First-principles data

Compound & Symmetry & Case & Theory & Remark & Result & lab value \\
\hline
CuCrAsBr (11$\bar{2}$0) surface & R3m & film 5.6 angstroms in thickness & DFT (PBE) & - & largest spin moment on one atom 3.398 μB & - \\
Ta6CN5 & Amm2 & (010) surface, 9.1 Å film & RPBE & doubtful: it includes the strain energy of another functional's geometry & surface energy 3.09 J/m2 & - \\
Al$_{2}$PSb & P3m1 & - & rev-vdW-DF2 & - & calculated widest gap near the Fermi level 0.297 eV; calculated gap between filled and empty levels 0.297 eV & - \\
Na$_{2}$TaNbO$_{6}$ & R3 & - & DFT (PBE) & - & volume 13.3 Å³/atom & - \\
In5GaAs6 & Cm & - & PET-OMat-S+D3(BJ) (machine-learned potential) & - & elastic Debye temperature 240.6 K & - \\
Ga$_{4}$AlSb$_{5}$ (11$\bar{2}$0) surface & R3m & film 4.4 angstroms in thickness & r2SCAN+D3(BJ) & - & calculated band gap 1.24 eV & Al0.2Ga0.8Sb (alloy, F-43m): band gap 0.94 eV (300 K, cast ingot, p-type 8.6e17 to 2.8e18 cm-3, optical) \\
Sn3SbAs2 & Immm & - & DFT (PBE) & - & density 6.621 g/cm³; mean distance to the nearest neighbour 2.904 Å; lattice constant a 4.186 Å; lattice constant b 5.963 Å; lattice constant c 12.62 Å; mean distance from As to its 6 nearest neighbours 2.937 Å & - \\
WMo$_{3}$S$_{8}$ & Pmm2 & neutral antisite W on the Mo sublattice ($\mathrm{W_{Mo}}$) (site 1 of 3), cell size N$_{atoms}$ = 24 & GFN1-xTB (tight binding) & doubtful: it relaxed to a cell whose proportions differ from the given one's by over 8% & calculated widest gap near the Fermi level 1.204 eV; calculated gap between filled and empty levels 1.204 eV & - \\
MoSi7C8 & R3m & N substituting for C (site 5 of 8), 4.17% N & DFT (PBEsol) & - & density of states within about 0.4 eV of the Fermi level 0.160 states/eV per atom & - \\
Ba$_{3}$SrAg$_{8}$As$_{8}$ & I4/mmm & - & DFT (r2SCAN) & doubtful: it includes the strain energy of another functional's geometry & formation energy -0.57 eV/atom & - \\
IrPt$_{3}$Si$_{4}$ & Pm & In substitutional on Si ($\mathrm{In_{Si}}$) (site 4 of 4), 1 of 16 replaced & DFT (r2SCAN) & - & density of states within about 0.4 eV of the Fermi level 0.215 states/eV per atom & - \\
tetragonal LiBO$_{2}$ & - & Co substitutional on B ($\mathrm{Co_{B}}$), 1 of 8 replaced & DFT (PBEsol) & - & net spin moment of the cell 4 μB; largest spin moment on one atom 2.771 μB & - \\
PbSi$_{3}$Sn$_{4}$ & Cm & - & DFT (PBEsol) & - & mean distance from Si to its 4 nearest neighbours 2.637 Å; mean distance from Pb to its 4 nearest neighbours 2.705 Å & - \\
HfO$_{2}$ (001) surface & Pbca & film 5.0 angstroms in thickness & DFT (PBEsol) & - & electron affinity 4.19 eV & HfO2 (phase not stated): electron affinity 2.5 eV \\
In5As4Sb & Cm & neutral In-on-As antisite (site 1 of 4), 30-atom cell & WC & - & net spin moment of the cell 0.099 μB; largest spin moment on one atom 0.015 μB & - \\
Sn$_{2}$S$_{3}$Se & C2/m & freestanding sheet, layer count 1 & r2SCAN+D3(BJ) & - & cleavage energy 0.28 J/m2 & - \\
MoSiC$_{2}$ & P6$_{3}$mc & neutral Si vacancy ($\mathrm{V_{Si}}$), pure-element reservoirs, 32-atom supercell & SevenNet-0 (machine-learned potential) & - & formation energy 5.19 eV & - \\
L11 NiCu & R$\bar{3}$m & - & DFT (PBE) & - & mean Fermi velocity 3.339 10⁵ m/s & - \\
Cd$_{2}$HgSeTe$_{2}$ (11$\bar{2}$0) surface & P3m1 & film 6.8 angstroms in thickness & DFT (PBEsol) & - & ionization potential 5.26 eV & - \\
Zn2InAl3O8 & P1 & neutral O vacancy (site 8 of 8), 28-atom cell & DFT (PBE) & - & calculated widest gap near the Fermi level 1.829 eV; calculated gap between filled and empty levels 1.829 eV & - \\
LiSbSe$_{2}$ (010) surface & Cm & film 11.4 angstroms in thickness & HSE06@PBE & - & calculated smallest direct gap 1.125 eV & - \\
InAlPAs & R3m & - & DFT (PBE) & doubtful: it includes the strain energy of another functional's geometry & formation energy -0.34 eV/atom & - \\
Mg$_{4}$ZnO$_{5}$ (100) surface & C2/m & film 12.9 angstroms in thickness & MACE-MPA-0 (machine-learned potential) & - & surface energy 2.56 J/m2 & - \\
LiPd$_{2}$Sn & - & slab model of the (110) surface, t ≈ 9 Å, outermost Sn atoms replaced with Ga & DFT (PBE) & - & mean distance to the nearest neighbour 2.620 Å; height between the outermost atoms 6.925 Å; distance from a replaced site to the nearest atom of the rest of the film 2.624 Å & - \\
PbZnO$_{2}$ & P4mm & freestanding sheet, layer count 1 & r2SCAN+rVV10 & - & cleavage energy 0.35 J/m2 & - \\
Sb2Se3 & Pnma & sheet, 2 layers & BLYP+D3 & - & calculated smallest direct gap 0.917 eV & bulk Sb2Se3 (orthorhombic, Pnma): smallest direct gap 1.17 eV (298 K) \\
MgCdSn$_{2}$O$_{6}$ & R3 & Al substitutional on Cd ($\mathrm{Al_{Cd}}$), 1 of 4 replaced & PET-OMat-S+D3(BJ) (machine-learned potential) & - & substitution energy -2.88 eV & - \\
TiGeSi (100) surface & Fdd2 & film 3.7 angstroms in thickness & PW91 & - & work function 4.00 eV & - \\
Au$_{3}$CuSn$_{4}$ & C2/m & - & DFT (PBEsol) & - & formation energy -0.18 eV/atom & - \\
La$_{2}$Pd$_{3}$PtGa$_{3}$Al$_{3}$ & P3m1 & - & DFT (PBE) & - & density of states within about 0.4 eV of the Fermi level 0.419 states/eV per atom & - \\
TaMoN2 & P-3m1 & (10-10) surface, 9.9 Å film & DFT (PBE) & - & density of states within about 0.2 eV of the Fermi level 0.409 states/eV per atom & - \\
MgZnSe$_{2}$ (10$\bar{1}$0) surface & R$\bar{3}$m & film 4.4 angstroms in thickness & MACE-MPA-0 (machine-learned potential) & - & surface energy 0.26 J/m2 & - \\